First-principles data

Within r²SCAN, tetragonal SrRuO3 in I4/mcm (-2% uniaxial strain along [001]) (remark: without LO-TO splitting) is found to have a top optical phonon of 715 cm-1.